First-principles data

We ran r2SCAN+rVV10 on a (100) slab of tetragonal Ti2Ru [I4/mmm, #139] (thickness t = 4.6 Å) and found that its DOS near E_F (about ±0.2 eV) is 1.305 states/eV per atom.

When monoclinic Sn5BiSe6 [C2/m, #12] is calculated with PBEsol, the θ_D from the mean sound velocity is 175.7 K.

We ran HSE12s on Ni substituting for Zn (next to 4 Ag and 8 Zn) in Ag4Zn5 [I4/mmm] (1 in 15) and found that its DOS near E_F (about ±0.4 eV) is 0.249 states/eV per atom.

When Cu incorporated on the Ni sublattice (Cu_Ni) in monoclinic YRh2NiB [P2/m, #10] (1 out of 6) is calculated with r²SCAN, the DOS near E_F (about ±0.4 eV) is 0.267 states/eV per atom.

We ran r²SCAN on a (11-20) slab of hexagonal CoCu2 [P-6m2, #187] (thickness t = 4.9 Å) (remark: doubtful) and found that its spin polarization P close to the Fermi level is -16.93 %.

We ran HSE06 on the (11-20) surface of Ti6GaN [R-3] (7.7 Å film) (remark: doubtful: it includes the strain energy of another functional's geometry) and found that its surface energy γ is 2.40 J m⁻².

When a (100) slab of orthorhombic Ag3CuIn [Pnma, #62] (thickness t = 3.5 Å) is calculated with HSE06 (remark: doubtful), the E_vac − E_F is 4.05 eV.

We ran WC on Rh incorporated on the Sn sublattice (Rh_Sn) in tetragonal SnS2 (stannic sulfide) [I41/amd, #141] (1 out of 8) (remark: doubtful) and found that its M_tot per cell is 0.001 μ_B and its highest spin moment of any atom is 0.000 μ_B.

When a (11-20) slab of trigonal ScTlGeBr6 [P312, #149] (thickness t = 14.0 Å) is calculated with PBEsol, the CBM depth below vacuum is 3.77 eV.

We ran r²SCAN on the (110) surface of Ti4NiZn [P4/mmm] (8.4 Å film) and found that its E_vac − E_F is 3.99 eV.

We ran HSE06 on Si incorporated on the Al sublattice (Si_Al) in trigonal BaAl2Ti2O8 [P-3, #147] (1 out of 4) and found that its calculated largest eigenvalue gap in the neighborhood of the Fermi level is 5.572 eV, its calculated HOMO-LUMO gap is 0.000 eV, its M_tot per cell is 1 μ_B and its highest spin moment of any atom is 0.831 μ_B.

We ran HSE06 on trigonal RbMgSbBr6 [P312, #149] and found that its volume per atom is 37.8 Å^3/atom.

We ran r²SCAN on Fe incorporated on the Cu sublattice (Fe_Cu) (4-fold site) in monoclinic Sr3Cu9Al2 [C2/m, #12] (1 out of 18) and found that its length of lattice vector a is 10.85 Å, its cell length b is 12.58 Å, its cell parameter along the c axis is 4.138 Å, its avg. dopant–NN distance (4 neighbors) is 2.519 Å and its relative variation of the volume per atom is -0.069 %.

We ran r2SCAN+D4 on a film, in (11-20) orientation, of ordered InP0.75As0.25 (parent-cubic {110} orientation, thickness of about 10 Å, with replacement of the outermost arsenic by antimony) and found that its CBM depth below vacuum is 3.97 eV.

We ran PBEsol on rhombohedral In2Al3P3Sb2 [R3m, #160] (remark: without LO-TO splitting) and found that its highest optical phonon frequency at Γ is 411 cm-1.

When a neutral S-site vacancy (V_S) (4-fold site) in orthorhombic CaSn2S5 [Pmmn, #59] (32-atom host supercell) is calculated with rVV10, the calculated largest eigenvalue gap in the neighborhood of the Fermi level is 0.796 eV and the calculated HOMO-LUMO gap is 0.796 eV.